{"formula": "hydroxylated monoclinic ZrO2(-111), with 4.5 bridging OH per nm²", "case": "surface Zr atom (bonded to 6 O, and to N of the adsorbate; 1.2 Å below the adsorbate-free surface's top heavy atom) beside the adsorbed product of the step O-Hf(C5H5)(NMe2)2* + H2O → O-Hf(C5H5)(NMe2)(OH)* + HNMe2 (earlier: HfCp(NMe2)3 binds at O-H and loses NMe2 as HNMe2), coverage 0.75 per nm²", "xc": "HSE06 ΔSCF on r2SCAN+rVV10 geometries", "remark": "its lab check passed, but had no case like this; the product may have lower forms; less sure for a transition metal in a compound", "Zr 3d5/2 core-level shift with respect to the substrate line [eV]": 0.21}